DFT results

Q: What does MACE-MPA-0 (machine-learned potential) give for RhPd₃ in No. 59 (lattice parameters set to RhNi₃ values)?
A: The B0 is 592 GPa.

Q: What does PBEsol give for WMo2Ni in P4/mmm?
A: The B0 is 274 GPa.

Q: What does PET-OMat-S (machine-learned potential) give for Mn₂B₂Ga in No. 65?
A: The B0 is 181 GPa.

Q: What does MACE-MPA-0 (machine-learned potential) give for Fe₃CoSi₄ in No. 146?
A: The B0 is 206 GPa.

Q: What does PET-OMat-S (machine-learned potential) give for CrCo7 in P4/mmm?
A: The B0 is 166 GPa.

Q: What does r2SCAN give for Ir₂Pt₂Ni₃Al₇ in No. 123?
A: The B0 is 205 GPa.

Task: estimate the MACE-MPA-0 (machine-learned potential) result for V₅RhCd₂ in No. 115.
Answer: B0 141 GPa

Task: estimate the PBEsol result for Hf₄N₃ in No. 12.
Answer: B0 233 GPa

Task: estimate the MACE-MPA-0 (machine-learned potential) result for CuSnBiSb in Pm.
Answer: B0 43 GPa

Task: estimate the PBEsol result for Mn₄Bi₃ in No. 12.
Answer: B0 58 GPa

Q: What does PBEsol give for ordered Ba₀.₂₅Ca₀.₇₅Te in No. 65?
A: The B0 is 38 GPa.

Q: What does PET-OMat-S (machine-learned potential) give for Ti₂Mo₂C₃ in No. 166?
A: The B0 is 193 GPa.

Task: estimate the PBEsol result for Rb₂MnI₆ in No. 225.
Answer: B0 13 GPa

Task: estimate the r2SCAN result for Ba₂CaSe₃ in No. 164 (lattice parameters set to Ba₂CaS₃ values).
Answer: B0 66 GPa

Q: What does LDA give for CdSbAs in No. 156?
A: The B0 is 71 GPa.

Task: estimate the PBEsol result for zinc germanium arsenide (ZnGeAs₂) in No. 115.
Answer: B0 68 GPa